We ran r2SCAN on the Se_Pb^× defect (site 4 of 6) in SnPb6Se4Te3 in Cm (42-atom cell) and found that its theoretical energy gap between occupied and unoccupied states is 0.115 eV.
When a neutral Ga-on-As antisite (site 1 of 2) in Ga6NP3As2 in Pm (24-atom cell) is calculated with HSE06, the theoretical energy gap between occupied and unoccupied states is 0.000 eV.
When the Va_Se^× defect in Tl3SeI in P63/mmc (30-atom cell) is calculated with LDA (remark: doubtful: the k-points may have missed a band edge, or a crossing of bands), the theoretical energy gap between occupied and unoccupied states is 0.457 eV.
When the Ir_Ga defect in Ga2S2Te in I41md (1 in 12) is calculated with HSEsol, the theoretical energy gap between occupied and unoccupied states is 1.018 eV.